Calculated properties

sodium carbodiimide in C2/m by SCAN (remark: doubtful: it includes the strain energy of another functional's geometry) → formation energy -0.59 eV per atom
Mn5NiSn2N2 in I4/mmm by r²SCAN → formation energy -0.23 eV per atom
Cs2Li4Br5Cl in I-42m by PBEsol → formation energy -1.76 eV per atom
Y4AsBi2Sb in Cmmm by PET-MAD-S 1.6 (machine-learned potential) → formation energy -1.34 eV per atom
Bi2S2Se in R-3m by r2SCAN+D3(BJ) → formation energy -0.45 eV per atom
Ga5N2As2Sb in R3m by PET-OMAD-S (machine-learned potential) → formation energy -0.03 eV per atom
BaHfAs2O8 in C2/m by LDA (remark: doubtful: it includes the strain energy of another functional's geometry) → formation energy -2.45 eV per atom
Pb2BiI in R-3m by vdW-DF-cx (remark: doubtful: it includes the strain energy of another functional's geometry) → formation energy -0.36 eV per atom
AlGaSe3 in Cc by r2SCAN+SOC → formation energy -0.84 eV per atom
fluorite-type Al2Cu by PBEsol → formation energy -0.18 eV per atom [experiment: Al2Cu (I4/mcm): formation enthalpy = -9.75 kcal/mol, or -0.141 eV/atom (298 K)]
NaBZrO4 in I-4 by TPSS (remark: doubtful: it includes the strain energy of another functional's geometry) → formation energy -2.64 eV per atom
CaY4Se7 in Cm by r²SCAN → formation energy -2.20 eV per atom